Calculated properties

Q: What does DFT-PBEsol give for ordered CdS0.75Te0.125Se0.125 (space group No. 6) (on the lattice of Hg8S6TeSe)?
A: The reciprocal of the direction-averaged inverse hole effective mass is 0.279 m_e and the median photon energy hν for optical transitions is 4.787 eV.